{"formula": "alpha-quartz SiO2", "sg": "P3221", "case": "S on O's site next to Zr on Si's site, net spin 0 μB at charge +2 and 1 μB at charge +1, in a metastable form at charge +1", "xc": "r²SCAN", "remark": "it has rearranged away from the named sites", "offset ΔQ of the potential energy curve minima for charge states +2 and +1 [amu^½ Å]": 12.11, "ΔR_max between charge states +2 and +1 [Å]": 1.10}